Computed values

Ta8Ni7B6 [R-3] by r²SCAN -> density 12.53 g/cm3, energy of cohesion 6.66 eV/atom, density of states at the Fermi level 0.59 per eV per atom